Simulation summary

With r²SCAN, we obtain for oxygen vacancy with incorporated sulfur near the interface between amorphous SiO<sub>2</sub> and the amorphous InGaZnO<sub>4</sub> beneath it (a-InGaZnO<sub>4</sub> side of interface 1, d = 1.3 Å) (remark: one site in one model; the glass itself may hold the carrier; the passivant doesn't stay bonded at the defect; includes a wider rearrangement of the stack; an unsure charge correction; its depth differs with its charge; the same calculation in HSE06 missed its lab check) a trap energy E<sub>T</sub> − E<sub>V</sub> for the +6/0 transition, with respect to the a-InGaZnO<sub>4</sub> valence band of 1.11 eV.

With TASK, we obtain for oxygen vacancy with incorporated selenium near the interface between amorphous Al<sub>2</sub>O<sub>3</sub> and the amorphous InGaZnO<sub>4</sub> beneath it (a-InGaZnO<sub>4</sub> side of interface 1, d = 0.2 Å) (remark: one site in one model; the glass itself may hold the carrier; its depth differs with its charge; the same calculation in HSE06 missed its lab check) a trap energy E<sub>T</sub> − E<sub>V</sub> for the +2/0 transition, with respect to the a-InGaZnO<sub>4</sub> valence band of 1.54 eV.

With TASK, we obtain for Si on Hf's site with added H near the interface of amorphous HfO2 on amorphous InGaZnO4 (2.6 Å into the amorphous HfO2 from interface 1) (remark: one site in one model; includes a wider rearrangement of the stack; involves a charge at which the stack's own anions bond to each other; its depth differs with its charge; the same calculation in HSE06 missed its lab check) a trap energy E<sub>T</sub> − E<sub>V</sub> for the +3/+1 transition, with respect to the a-InGaZnO<sub>4</sub> valence band of 0.25 eV.